- Al2BiTiO6 (space group R3), +1.5% shear strain between [11-20] and [1-100]: MACE-MPA-0 (machine-learned potential) energy relative to the unstrained structure 0.559 meV/atom, shear stress 1.119 GPa
- K3TaNb2O9 (space group Cmmm), +0.5% uniaxial strain along [010]: DFT-PBEsol energy relative to the unstrained structure 0.229 meV/atom, uniaxial stress (+ tensile, − compressive) 1.370 GPa
- Mo3WS5Se3 (space group Pm), +3% uniaxial strain along [010], other dimensions held: PET-OMat-S+D3(BJ) (machine-learned potential) energy relative to the unstrained structure 9.640 meV/atom, uniaxial stress (+ tensile, − compressive) 5.384 GPa
- spinel Si3N4, +1.6% biaxial strain in the (001) plane: DFT-PBEsol (remark: doubtful) energy relative to the unstrained structure 7.439 meV/atom
- Cu3TeS3Cl (space group R3m), +1% biaxial strain in the (11-20) plane, other dimensions held: SevenNet-0 (machine-learned potential) energy relative to the unstrained structure 1.000 meV/atom, average in-plane stress (σ_xx + σ_yy)/2 (tensile > 0) 0.842 GPa
- GaAl2AsSb2 (space group P3m1), -2.25% biaxial strain in the (0001) plane: DFT-PBEsol energy relative to the unstrained structure 11.17 meV/atom, average in-plane stress (σ_xx + σ_yy)/2 (tensile > 0) -3.072 GPa
- Sn4S7Se (space group R3m), -0.8% biaxial strain in the (10-10) plane: PET-MAD-S 1.6 (machine-learned potential) energy relative to the unstrained structure 0.945 meV/atom, average in-plane stress (σ_xx + σ_yy)/2 (tensile > 0) -0.793 GPa
- Cu4O3 (space group I4_1/amd), +3.6% biaxial strain in the (001) plane, other dimensions held: MACE-MPA-0 (machine-learned potential) energy relative to the unstrained structure 19.99 meV/atom, average in-plane stress (σ_xx + σ_yy)/2 (tensile > 0) 6.650 GPa
- WHfO5 (space group C2), +3.6% biaxial strain in the (100) plane, other dimensions held: DFT-PBEsol energy relative to the unstrained structure 27.13 meV/atom, average in-plane stress (σ_xx + σ_yy)/2 (tensile > 0) 9.703 GPa
- perovskite NiKF3, +2.4% uniaxial strain along [110], other dimensions held: PET-OMat-S (machine-learned potential) energy relative to the unstrained structure 2.864 meV/atom, uniaxial stress (+ tensile, − compressive) 2.796 GPa
- GaInScN3 (space group Imm2), +2.4% biaxial strain in the (001) plane: optB88-vdW energy relative to the unstrained structure 6.861 meV/atom, average in-plane stress (σ_xx + σ_yy)/2 (tensile > 0) 3.114 GPa
- Ti2BaSrO6 (space group P4/mmm), +1% biaxial strain in the (001) plane: rigid-ion Morse (force field) energy relative to the unstrained structure 1.761 meV/atom, average in-plane stress (σ_xx + σ_yy)/2 (tensile > 0) 2.228 GPa
- SrCeO3 (space group P3m1), +1.6% biaxial strain in the (0001) plane: CHGNet 0.3.0 (machine-learned potential) energy relative to the unstrained structure 4.955 meV/atom, average in-plane stress (σ_xx + σ_yy)/2 (tensile > 0) 3.099 GPa
- TaAlBa2O6 (space group P4/mmm), +2% biaxial strain in the (001) plane, other dimensions held: MACE-MPA-0 (machine-learned potential) energy relative to the unstrained structure 11.90 meV/atom, average in-plane stress (σ_xx + σ_yy)/2 (tensile > 0) 6.751 GPa
- TiTaAl4 (space group Imma), +2.4% biaxial strain in the (100) plane, other dimensions held: SevenNet-0 (machine-learned potential) energy relative to the unstrained structure 13.02 meV/atom, average in-plane stress (σ_xx + σ_yy)/2 (tensile > 0) 5.215 GPa
- Re3MoS4Te4 (space group R3m), -1.5% biaxial strain in the (0001) plane: SevenNet-l3i5 (machine-learned potential) energy relative to the unstrained structure 2.190 meV/atom, average in-plane stress (σ_xx + σ_yy)/2 (tensile > 0) -1.086 GPa